Computed values

Formula	Symmetry	System	Functional	Adsorption energy of CO by RPBE [eV]
CsTi2As2O	I4/mcm	(1 0 0) surface, slab: large	RPBE	-1.13
Pt2ZnAl	P4/mmm	(1 1 1) surface	RPBE	-0.68
Ti7Rh10Ga3	C2/m	(1 0 0) surface	RPBE	-1.37